First-principles data

| Crystal | Space group | Case | Theory | Remark | Result |
|---|---|---|---|---|---|
| orthorhombic Al₇As₃P₃Sb | Imm2, no. 44 | neutral Va_P defect (site 1 of 3), 28-atom cell, from the pure elements | PET-OMat-S (machine-learned potential) | - | formation energy 3.69 eV |
| tetragonal Fe₂MnNi₃(101) surface | P4/mmm, no. 123 | 4.8 Å film | PBEsol | - | work function 4.51 eV |
| triclinic La₁₃Zn₂ | P1̄, no. 2 | - | r2SCAN+D4 | - | density of states within about 0.4 eV of the Fermi level 1.313 states/eV per atom |
| tetragonal Ga₅HfSc₂ | I4mm, no. 107 | neutral Ga_Hf defect, 64-atom cell, from the pure elements | r2SCAN+SOC | doubtful: it includes the strain energy of another functional's geometry | formation energy 1.21 eV |
| orthorhombic B₄NbSr | Cmmm, no. 65 | - | TM | - | density of states within about 0.4 eV of the Fermi level 0.277 states/eV per atom |
| orthorhombic Co₂Sc₂Si | Immm, no. 71 | - | MACE-MPA-0 (machine-learned potential) | - | lowest optical phonon at the zone centre (negative if imaginary) 137.6 cm⁻¹ |
| Mg2SiO4 | Fd-3m | Cd substituting for Mg, 1 in 16 | PBEsol | doubtful: two programs disagree under PBEsol | substitution energy 4.23 eV |
| monoclinic Ga₅InSe₅Te | Cm, no. 8 | - | rev-vdW-DF2 | - | mean electron effective mass 0.08 electron masses |